Calculated properties

With r²SCAN with spin–orbit coupling, we obtain for K2Co3O6 (space group C2) a MCA constant of 0.36 MJ/m³ and a magnetic anisotropy energy (MAE) of 0.29 meV per magnetic atom.